DFT results

r²SCAN+rVV10 run on α-cristobalite SiO2(101) with a surface NH2 density of 4.9 nm⁻², band of the wag of CH2 bonded to C and N (mixed with the umbrella of CH3 bonded to C; 3 modes per cell) at the reacting site after the step N-H* + Hf(NEtMe)4 → N-Hf(NEtMe)3* + HNEtMe, cell covering 1.6 square nanometres (remark: one of several forms of this termination; the product may have lower forms) finished: share of the named motion in the band = 63 %
r²SCAN+rVV10 run on β-Si3N4(0001) functionalized with NH2 at 6.0/nm² and NH at 6.0/nm², band of the antisymmetric deformation of CH3 bonded to C (mixed with the antisymmetric deformation of CH3 bonded to N; scissor of CH2 bonded to C and N; 7 modes per cell) at the reacting site after the step N-H* + Hf(NEtMe)4 → N-Hf(NEtMe)3* + HNEtMe, cell covering 1.5 square nanometres (remark: the product may have lower forms) finished: share of the named motion in the band = 61 %
r²SCAN+rVV10 run on hydroxylated monoclinic HfO2(-111), with 2.3 terminal OH and 2.3 bridging OH per nm², band of the bend of CH bonded to two C (mixed with the C-C stretch of CH bonded to two C; the 5th highest in wavenumber of 9 such; one mode per cell) at the reacting site after the step OH* + aniline → NHPh* + H2O, 1.3 nm² cell (remark: the product may have lower forms) finished: share of the named motion in the band = 60 %
r²SCAN+rVV10 run on otherwise H-covered Si(110), band of the rock of SiH3 bonded to Si (2 modes per cell) at the reacting site after the step Si2H6(g) → Si2H5* + H* (at two bonded surface atoms (bare Ge and bare Ge)), 1.3 nm² cell (remark: the product may have lower forms) finished: share of the named motion in the band = 68 %
r²SCAN+rVV10 run on hydroxyl-terminated α-Al2O3(0001) (15.3 μ-OH/nm²), band of the bend of CH bonded to two C and Hf (mixed with the C-C stretch of CH bonded to two C and Hf; the 4th highest in wavenumber of 8 such; 3 modes per cell) at the reacting site after the step O-H* + Hf(MeCp)2Me(OMe) → O-Hf(MeCp)2(OMe)* + CH4, cell covering 1.4 square nanometres (remark: the product may have lower forms) finished: share of the named motion in the band = 63 %